Simulation summary

Crystal, Symmetry, Case, Theory, Remark, Result
O5 P1 Ru2, "I41/amd, tetragonal", fixed Fe2PO5 cell, DFT-PBEsol, -, density of states within about 0.4 eV of the Fermi energy 0.192 states/eV per atom
Mo3 Nb2 Ta1, "I4/mmm, tetragonal", -, DFT-r2SCAN, -, density of states within about 0.4 eV of the Fermi energy 0.698 states/eV per atom
FeCdSi5, Ama2, -, DFT-r2SCAN, -, density of states within about 0.4 eV of the Fermi energy 0.457 states/eV per atom
ordered Cu2Al0.5In0.5S3, "Cm, monoclinic", +1% [001] uniaxial strain, r²SCAN+SOC, -, density of states within about 0.4 eV of the Fermi energy 0.526 states/eV per atom
Zr6PdSn, P3, -, DFT-HSE06, -, density of states within about 0.4 eV of the Fermi energy 0.723 states/eV per atom
MoCoSi, Pnma, -, mBEEF, -, density of states within about 0.4 eV of the Fermi energy 0.758 states/eV per atom
Cd3Hg3Se5Te, C2/m, -, BLYP, -, density of states within about 0.4 eV of the Fermi energy 0.341 states/eV per atom
Ag5 In2, "Cccm, orthorhombic", -, DFT (LDA), -, density of states within about 0.4 eV of the Fermi energy 0.320 states/eV per atom
Se2 V1, "P-3m1, trigonal", AFM stacking of FM (0001) layers, AM05+SOC, -, density of states within about 0.4 eV of the Fermi energy 0.675 states/eV per atom; largest local spin magnetic moment μ_spin 0.208 μ_B; magnitude of the largest atomic orbital magnetic moment 0.002 μ_B
Co1 V11, "Immm, orthorhombic", -, WC, "doubtful: the average over energy may be far from the value at the Fermi level itself, and can even change the other way", density of states within about 0.4 eV of the Fermi energy 1.298 states/eV per atom
Nb4Ni3Ir5, Pm, -, TASK, -, density of states within about 0.4 eV of the Fermi energy 0.934 states/eV per atom
VMoSiC3, P3m1, -, mBEEF, -, density of states within about 0.4 eV of the Fermi energy 0.497 states/eV per atom; DOS spin polarization near EF 21.61 %; largest local spin magnetic moment μ_spin 0.732 μ_B